We ran r2SCAN on the F-O pair (both atoms off-center substitutionals on Ni sites) in nickel monoaluminide (Pm-3m, No. 221) (CsCl type structure, 108-site supercell, 2.35 Å apart, on lattice sites 2.86 Å apart, sharing no host neighbours, F beside 2 Al, O beside 4 Al and 1 Ni) and found that its d_min(O-Al) is 1.95 angstrom and its off-centre shift of oxygen relative to its lattice site is 1.24 angstrom.